Calculated properties

Formula	Case	Functional	Remark	Result
rock salt ZnO with Mn on 4.17% of the cation sites	stress-free, one quasi-random Zn46Mn2O48 cell	r2SCAN+rVV10	not checked against measurements	a 4.261 Å
NaCl-type AlN with 16.7% Ga and 16.7% Y substitution on the cation sublattice	stress-free, one quasi-random Al32Ga8Y8N48 cell	DFT (LDA)	not checked against measurements	a 4.219 Å
polar orthorhombic (Pca21) Hf0.5Zr0.5O2 with Al on 6.25% of the cation sites and P on 6.25% of the cation sites	stress-free, one quasi-random Hf14Zr14Al2P2O64 cell	DFT (PBEsol)	not checked against measurements	a 5.251 Å; lattice constant b 5.002 Å; unit-cell edge c 5.069 Å
wurtzite GaN co-doped with Mg (12.5% of cation sites) and Sn (12.5% of cation sites)	stress-free, one quasi-random Ga36Mg6Sn6N48 cell	DFT (r2SCAN)	not checked against measurements	a 3.248 Å; unit-cell edge c 5.256 Å
NaCl-type GaN with 4.17% Sr and 4.17% Hf substitution on the cation sublattice	stress-free, one quasi-random Ga44Sr2Hf2N48 cell	DFT (PBEsol)	not checked against measurements	a 4.290 Å
wurtzite-type ZnS with magnesium substituted on 33.3% of the cation sites	stress-free, one quasi-random Zn32Mg16S48 cell	DFT (PBEsol)	not checked against measurements	a 3.859 Å; unit-cell edge c 6.293 Å
cation-deficient wurtzite Zn0.67Mg0.33O with 4.17% of cation sites vacant to compensate Ga on 8.33% of cation sites	stress-free, one quasi-random Zn26Mg16Ga4O48 cell	r2SCAN+rVV10	not checked against measurements	a 3.244 Å; unit-cell edge c 5.089 Å
AlN:Sr,Si (8.33 and 8.33 cat%, respectively), layered hexagonal structure with the layers fixed flat	stress-free, one quasi-random Al40Sr4Si4N48 cell	DFT (PBEsol)	not checked against measurements	a 3.374 Å; unit-cell edge c 4.246 Å
layered hexagonal ZnO, held flat, with Zr substituted on 2.08% of cation sites and 2.08% of cation sites left vacant for charge compensation	stress-free, one quasi-random Zn46ZrO48 cell	DFT (LDA)	not checked against measurements	a 3.377 Å; unit-cell edge c 4.428 Å
NaCl-type GaN with 4.17% Li and 8.33% Si substitution on the cation sublattice	stress-free, one quasi-random Ga42Si4Li2N48 cell	r2SCAN+rVV10	not checked against measurements	a 4.190 Å
polar orthorhombic (Pca21) ZrO2 with Tm on 6.25% of the cation sites and compensating vacancies on 1.56% of the O sites	stress-free, one quasi-random Zr30Tm2O63 cell	DFT (PBEsol)	not checked against measurements	a 5.263 Å; lattice constant b 5.063 Å; unit-cell edge c 5.096 Å
wurtzite GaN co-doped with Be (4.17% of cation sites) and Zr (4.17% of cation sites)	stress-free, one quasi-random Ga44Be2Zr2N48 cell	hybrid DFT (HSE06)	not checked against measurements	a 3.189 Å; unit-cell edge c 5.167 Å
AlN:Zn,Hf (8.33 and 8.33 cat%, respectively), layered hexagonal structure with the layers fixed flat	clamped to the wurtzite phase's (0001) plane at -2% biaxial strain, one quasi-random Al40Zn4Hf4N48 cell	DFT (r2SCAN)	not checked against measurements	a 3.102 Å; unit-cell edge c 4.691 Å
rock salt AlN with Be on 4.17% of the cation sites and Ge on 4.17% of the cation sites	stress-free, one quasi-random Al44Be2Ge2N48 cell	DFT (PBEsol)	not checked against measurements	a 4.045 Å
Al0.75Sc0.25N:Zn,Ti (8.33 and 8.33 cat%, respectively), layered hexagonal structure with the layers fixed flat	stress-free, one quasi-random Al28Sc12Ti4Zn4N48 cell	DFT (r2SCAN)	not checked against measurements	a 3.422 Å; unit-cell edge c 4.311 Å
zinc blende BeO with Zn on 4.17% of the cation sites	stress-free, one quasi-random Be46Zn2O48 cell	DFT (PBEsol)	not checked against measurements	a 3.830 Å